Computed values

formula  symmetry  case  theory  result
LaHS2  P21/m  [100] axis strained by -3%, remaining dimensions unchanged  HSE06  average nearest-neighbor distance 2.084 Å; d_min(H–first shell) 1.340 Å; longest H–neighbour distance in the first coordination sphere 1.340 Å
Nb-V-W compound NbVW  I4mm  cell parameters taken from VCrW  r²SCAN  average nearest-neighbor distance 2.561 Å; mean bond length between the Nb site and its 8 nearest neighbours 2.620 Å